Computed values

ordered Rb₂Zn₀.₅Cd₀.₅Ge₀.₅Sn₀.₅ [Cm] | r2SCAN | reciprocal of the direction-averaged inverse hole effective mass 1.130 m_0
Ni₃Ti₂Si₄ [P3̄m1] | HSE06 (remark: doubtful: it includes the strain energy of another functional's geometry) | ΔEf -0.4 eV atom⁻¹